First-principles data

compound	space group	case	functional	calculated largest energy gap near the Fermi level [eV]	calculated highest occupied to lowest unoccupied eigenvalue gap [eV]
MgCdSe2	I-42d	neutral Cd-on-Mg antisite, 32-atom cell	DFT (PBE)	1.482	1.482